alpha-quartz germanium(IV) oxide, nearest-neighbor Hf$_{\mathrm{Ge}}$–Vac$_{\mathrm{O}}$ pair, charge +1, spin 1/2, about C1 symmetry, nucleus: Ge with 3 O at 1.77 to 1.78 Å, with the most spin | PBEsol on HSE06 geometries (remark: this charge is never the stable one) | quadrupole coupling eQVzz/h of ⁷³Ge -8.79 MHz | net spin on the atom (in its Voronoi cell) 0.562 electrons